First-principles data

We ran r2SCAN meta-GGA on the (0001) Ga2Au2Sb surface (P6_3/mmc) (19.2 Å film) and found that its work function is 4.22 eV.
When the (100) surface of Pt4Cu3 (I4/mmm) (5.4 Å film) is calculated with r2SCAN meta-GGA, the work function is 5.27 eV.